At the r²SCAN level, NbV5W6 [Immm, #71] shows an interband ε2 (0.5 eV) of 53, an interband ε2 (0.75 eV) of 31, an interband ε2 (1 eV) of 27, an interband ε2 (1.25 eV) of 25, an interband ε2 (1.5 eV) of 25 and an interband ε2 (2 eV) of 24.

At the r²SCAN level, YSc3Mg4 [P4/mmm, #123] shows an interband ε2 (3 eV) of 7.8 and an interband ε2 (5 eV) of 7.0.

According to r²SCAN, Ca2CuGa2 [C2/m, #12] has an interband ε2 (0.5 eV) of 80, an interband ε2 (0.75 eV) of 46, an interband ε2 (1 eV) of 30, an interband ε2 (1.25 eV) of 21, an interband ε2 (1.5 eV) of 18 and an interband ε2 (2 eV) of 15.

According to r²SCAN, YIr3Al2 [P6/mmm, #191] has an interband ε2 (0.5 eV) of 71, an interband ε2 (0.75 eV) of 41, an interband ε2 (1 eV) of 35, an interband ε2 (1.25 eV) of 32, an interband ε2 (1.5 eV) of 23 and an interband ε2 (2 eV) of 15.

At the r²SCAN level, ScMgAu4 [C2/m, #12] shows an interband ε2 (0.5 eV) of 35, an interband ε2 (0.75 eV) of 26, an interband ε2 (1 eV) of 16, an interband ε2 (1.25 eV) of 15, an interband ε2 (1.5 eV) of 15 and an interband ε2 (2 eV) of 15.

At the r²SCAN level, Sr2PdPt [Fm-3m, #225] shows an interband ε2 (3 eV) of 7.3 and an interband ε2 (5 eV) of 3.5.

According to r²SCAN, Mo5Al [C2/m] has an interband ε2 (3 eV) of 26 and an interband ε2 (5 eV) of 16.

At the r²SCAN level, HfAgAu6 [C2/m, #12] shows an interband ε2 (3 eV) of 15 and an interband ε2 (5 eV) of 7.1.

At the r²SCAN level, PdCu2Zn [P4/mmm, #123] shows an interband ε2 (3 eV) of 8.3 and an interband ε2 (5 eV) of 5.9.

At the r²SCAN level, VW4Si10 [I4/mmm, #139] shows an interband ε2 (3 eV) of 20 and an interband ε2 (5 eV) of 25.

According to r²SCAN, Ce2Ni3Os [R-3m] has an interband ε2 (0.5 eV) of 91, an interband ε2 (0.75 eV) of 70, an interband ε2 (1 eV) of 57, an interband ε2 (1.25 eV) of 46, an interband ε2 (1.5 eV) of 40 and an interband ε2 (2 eV) of 35.

According to r²SCAN, SrPt5P2 [Immm, #71] has an interband ε2 (0.5 eV) of 61, an interband ε2 (0.75 eV) of 41, an interband ε2 (1 eV) of 30, an interband ε2 (1.25 eV) of 21, an interband ε2 (1.5 eV) of 16 and an interband ε2 (2 eV) of 14.

According to r²SCAN, SrMgPdGa [R3m, #160] has an interband ε2 (3 eV) of 4.8 and an interband ε2 (5 eV) of 4.7.

At the r²SCAN level, HP-ErAgSn shows an interband ε2 (0.5 eV) of 18, an interband ε2 (0.75 eV) of 16, an interband ε2 (1 eV) of 19, an interband ε2 (1.25 eV) of 24, an interband ε2 (1.5 eV) of 23 and an interband ε2 (2 eV) of 19.

At the r²SCAN level, La2IrIn8 [P4/mmm, #123] shows an interband ε2 (0.5 eV) of 56, an interband ε2 (0.75 eV) of 40, an interband ε2 (1 eV) of 38, an interband ε2 (1.25 eV) of 37, an interband ε2 (1.5 eV) of 29 and an interband ε2 (2 eV) of 25.

According to r²SCAN, Mg5InSn3 [P63/mcm] has an interband ε2 (3 eV) of 11 and an interband ε2 (5 eV) of 2.1.